crystal & space group & case & theory & remark & result & experiment \\
\hline
KFeSe2 & C2/c & ε_biax = +3% in the (001) plane & r2SCAN & not the ground state & electronic DOS in a window of about ±0.2 eV centered on the Fermi energy 0.338 states/eV per atom; spin polarization around the Fermi energy 97.21 %; highest spin moment of any atom 2.766 μB & unstrained KFeSe2 (C2/c): ordered moment = 3 μB (for Fe, moment perpendicular to chain) \\
Au2AgGa & P-6m2 & - & r2SCAN & - & electronic DOS in a window of about ±0.2 eV centered on the Fermi energy 0.208 states/eV per atom; Fermi-surface average of vF 11.52 10⁵ m/s & - \\
HfN & P63mc & - & r²SCAN+rVV10 & - & electronic DOS in a window of about ±0.2 eV centered on the Fermi energy 0.694 states/eV per atom; Fermi-surface average of vF 3.766 10⁵ m/s & - \\
InGa2AlSe6 & R3 & ε_biax = -1.6% in the (0001) plane & optB88-vdW & doubtful & electronic DOS in a window of about ±0.2 eV centered on the Fermi energy 0.011 states/eV per atom & - \\
AlVN2H & P-6m2 & - & PBE & - & electronic DOS in a window of about ±0.2 eV centered on the Fermi energy 0.194 states/eV per atom; spin polarization around the Fermi energy -26.71 %; highest spin moment of any atom 0.922 μB & - \\
TaWAl6 & C2/m & - & r²SCAN+SOC & - & electronic DOS in a window of about ±0.2 eV centered on the Fermi energy 0.375 states/eV per atom & - \\
HfTi3Si4 & Pmm2 & - & r2SCAN & - & electronic DOS in a window of about ±0.2 eV centered on the Fermi energy 0.464 states/eV per atom & - \\
AuZn3 & R-3m & - & PBE & - & electronic DOS in a window of about ±0.2 eV centered on the Fermi energy 0.275 states/eV per atom & - \\
PbZnSTe & P4/mmm & - & r2SCAN & - & electronic DOS in a window of about ±0.2 eV centered on the Fermi energy 0.283 states/eV per atom; Fermi-surface average of vF 5.673 10⁵ m/s & - \\
Hf2TaC3 & Immm & - & PBEsol & - & electronic DOS in a window of about ±0.2 eV centered on the Fermi energy 0.227 states/eV per atom; orientationally averaged unscreened plasma frequency 5.690 eV; directionally averaged resistivity–mean free path product 12.04 10⁻¹⁶ Ω m² & - \\
Ta2Nb3C5 & R-3m & on the lattice of Ta2Nb3N5 & PBE & - & electronic DOS in a window of about ±0.2 eV centered on the Fermi energy 0.355 states/eV per atom & - \\
NbVN2 & P3m1 & +2% strain along the [1-100] axis, no transverse cell relaxation & vdW-DF-cx & doubtful: the average over energy may be far from the value at the Fermi level itself, and can even change the other way & electronic DOS in a window of about ±0.2 eV centered on the Fermi energy 0.578 states/eV per atom & - \\
TiCoNiAl & P4mm & - & LDA & - & electronic DOS in a window of about ±0.2 eV centered on the Fermi energy 0.988 states/eV per atom; Fermi-surface average of vF 2.513 10⁵ m/s; highest spin moment of any atom 0.000 μB & - \\
Ni2GaBi & Pmc21 & under uniaxial strain of -2.4% in the [001] direction & LDA & - & electronic DOS in a window of about ±0.2 eV centered on the Fermi energy 0.349 states/eV per atom; energy difference ΔE with respect to the unstrained lattice 2.106 meV per atom; σ (uniaxial, tension positive) -1.685 GPa & - \\
WNbCN & I-4m2 & fixed WCrCN cell & PBEsol & - & electronic DOS in a window of about ±0.2 eV centered on the Fermi energy 0.430 states/eV per atom & - \\
OsTcO6 & P4/mmm & - & PBEsol & - & electronic DOS in a window of about ±0.2 eV centered on the Fermi energy 0.296 states/eV per atom & - \\
AgIn & C2/m & ε_biax = -1.5% in the (001) plane & r2SCAN & - & electronic DOS in a window of about ±0.2 eV centered on the Fermi energy 0.285 states/eV per atom; Fermi-surface average of vF 12.66 10⁵ m/s; average in-plane normal stress (+ tensile, − compressive) -1.538 GPa & - \\
Ti4NbN5 & I4/m & +3% equibiaxial strain in (001), other strain components zero & PBE & - & electronic DOS in a window of about ±0.2 eV centered on the Fermi energy 0.434 states/eV per atom; energy difference ΔE with respect to the unstrained lattice 34.52 meV per atom; average in-plane normal stress (+ tensile, − compressive) 17.30 GPa & - \\
Pt3Ni3Pb2 & P-4m2 & - & r2SCAN & doubtful & electronic DOS in a window of about ±0.2 eV centered on the Fermi energy 0.368 states/eV per atom & - \\
SrTaNb2O6 & Amm2 & ε_biax = -2% in the (100) plane & PBEsol & - & electronic DOS in a window of about ±0.2 eV centered on the Fermi energy 0.421 states/eV per atom & - \\
TiAl3O6 & R3 & +2.25% equibiaxial strain in (0001), other strain components zero & PBEsol & - & electronic DOS in a window of about ±0.2 eV centered on the Fermi energy 0.507 states/eV per atom; spin polarization around the Fermi energy 100 %; highest spin moment of any atom 0.775 μB; energy difference ΔE with respect to the unstrained lattice 15.63 meV per atom; average in-plane normal stress (+ tensile, − compressive) 12.03 GPa & - \\
tetragonal rutile VO2 & - & - & r2SCAN & doubtful & electronic DOS in a window of about ±0.2 eV centered on the Fermi energy 0.439 states/eV per atom & - \\
ScAuSi & P-6m2 & -1.5% biaxial strain in the (0001) plane, other dimensions held & WC & doubtful: the average over energy may be far from the value at the Fermi level itself, and can even change the other way & electronic DOS in a window of about ±0.2 eV centered on the Fermi energy 0.365 states/eV per atom & - \\
Sc2ZrAs2Se2 & Pmmm & ε_biax = +3% in the (010) plane & LDA & - & electronic DOS in a window of about ±0.2 eV centered on the Fermi energy 0.448 states/eV per atom & - \\
C11b NbSi2 & I4/mmm & +1% equibiaxial strain in (001), other strain components zero & PBE & - & electronic DOS in a window of about ±0.2 eV centered on the Fermi energy 0.325 states/eV per atom; Fermi-surface average of vF 6.593 10⁵ m/s; energy difference ΔE with respect to the unstrained lattice 3.343 meV per atom; average in-plane normal stress (+ tensile, − compressive) 3.673 GPa & - \\
TiMo7 & P2/m & +5.4% shear deformation between [100] and [010] & AM05 & - & electronic DOS in a window of about ±0.2 eV centered on the Fermi energy 0.543 states/eV per atom; energy difference ΔE with respect to the unstrained lattice 18.41 meV per atom; shear stress component 6.934 GPa & - \\
SrZnOsO4 & I4mm & at 6 GPa & PBEsol & - & electronic DOS in a window of about ±0.2 eV centered on the Fermi energy 0.419 states/eV per atom & - \\
Zr6TiTe2 & P-62m & fixed Zr6NiTe2 cell & LDA & - & electronic DOS in a window of about ±0.2 eV centered on the Fermi energy 0.743 states/eV per atom & - \\
h-TiAl2 & - & +1.5% equibiaxial strain in (001), other strain components zero & PBEsol & - & electronic DOS in a window of about ±0.2 eV centered on the Fermi energy 0.459 states/eV per atom; energy difference ΔE with respect to the unstrained lattice 5.513 meV per atom; average in-plane normal stress (+ tensile, − compressive) 3.849 GPa & - \\
CsCl-type MnHg & Pm-3m & - & MS2 & not the ground state & electronic DOS in a window of about ±0.2 eV centered on the Fermi energy 0.476 states/eV per atom; Fermi-surface average of vF 7.216 10⁵ m/s; spin polarization around the Fermi energy -42.59 %; highest spin moment of any atom 3.994 μB & ordered moment = 3.7 μB (powder, for Mn, neutron diffraction) \\
L11 NiCu & - & - & WC & - & electronic DOS in a window of about ±0.2 eV centered on the Fermi energy 0.860 states/eV per atom; Fermi-surface average of vF 3.486 10⁵ m/s & - \\
IrCoGeSi & P21 & +1.5% uniaxial strain along [100] & LAK & doubtful & electronic DOS in a window of about ±0.2 eV centered on the Fermi energy 0.214 states/eV per atom & - \\